Simulation summary

GGA-PBEsol run on AuGaO3 (C2/c, monoclinic) finished: mean electron effective mass = 0.90 electron masses